Computed values

| Formula | Symmetry | Method | Calculated energy gap [eV] |
|---|---|---|---|
| Cd3HgS4 (cadmium mercury sulfide) | Pm-3m | r²SCAN+rVV10 | 0.0 |
| Ta-Mo-W-Co compound Ta6Mo2W3Co | Immm | HSE12 | 0.0 |